First-principles data

LAK on r2SCAN geometries predicts that an In atom (bonded to 5 O; to 4 O without the defect; 3.89 Å from the defect) at an O vacancy holding two H (charge +2; as one H on metal and a hydroxyl; the missing O was bonded to 4 In; nearest metals In at 2.1 Å, In at 2.2 Å, In at 2.3 Å, In at 2.7 Å and In at 3.6 Å) in amorphous mixed oxide of indium, gallium and zinc in the atomic proportions 4:1:1 (remark: such values missed their lab check, which had only other elements; a learned potential made the glass; includes a lasting rearrangement of the glass) has a ¹¹⁵In quadrupolar coupling constant C_Q of 137 MHz. r2SCAN with semicore states gives an In atom (bonded to 6 O at 2.15 to 2.26 Å) in amorphous mixed oxide of indium, gallium and zinc in the atomic proportions 10:1:1 (defect-free, quenched sample 3) (remark: such values missed their lab check, which had only other elements; a learned potential made the glass) a ¹¹⁵In quadrupolar coupling constant C_Q of -138 MHz.